DFT results

Sb2Te3 in P-3m1
functional: r²SCAN+D3(BJ)
formation enthalpy: -0.13 eV/atom
observed: Sb2Te3 (rhombohedral, R-3m): formation enthalpy -56.5 kJ/mol, or -0.117 eV/atom (298 K)

ZrCu3 intermetallic in P63/mmc, (0001) facet, film thickness 6.3 Å
functional: r²SCAN+SOC
specific surface energy: 1.89 J/m²

W3Al8 in C2/m, (100) surface, 13.4 Å film
functional: GGA-PBEsol
specific surface energy: 2.49 J/m²

Mg2SiO4 in P-3m1, point defect Nb(Mg) (site 2 of 2), 1-in-12 replacement
functional: GGA-PBEsol
net μ_spin per cell: 3 μB
largest on-site spin moment: 1.595 μB

ScHfP2 (scandium hafnium phosphide) in R-3m, (11-20) facet, film thickness 12.9 Å
functional: optB86b-vdW
work function: 4.08 eV

Cs2PdH2 (cesium palladium hydride) in Pnnm, (001) facet, film thickness 8.1 Å
functional: HISS+SOC
computed lowest direct band-gap energy E_dir: 2.313 eV

ordered In0.25Ga0.75P in Pm-3m
functional: GGA-PBEsol
remark: doubtful: the cell and its end members may not have kept one structure
alloy formation enthalpy from the Fm-3m parent compounds InP and GaP: 41.66 meV atom⁻¹

Ca5Ir3S12 (calcium iridium sulfide) in P-62m
functional: HSE06 hybrid DFT
density of electronic states g(E) within roughly 0.4 eV on either side of the Fermi level: 0.402 states/eV per atom